Computed values

| formula | space group | case | theory | remark | result |
|---|---|---|---|---|---|
| TaCuGe | I4/mmm | - | TM | doubtful: the cell isn't fully relaxed | density of states within about 0.2 eV of the Fermi level 0.259 states/eV per atom |
| Zn5S2Se2Te | R3m | - | r²SCAN+D3(BJ) | without LO-TO splitting | highest zone-center phonon frequency 336 cm⁻¹ |
| Al2PtMo | P4/mmm | biaxially strained by -1% in the (001) plane | DFT-r2SCAN | - | volume 15 Å³ per atom |
| Mn2CaP2 | P2_1/m | - | PBEsol+SOC | doubtful | net magnetic moment 0.3 μB per atom |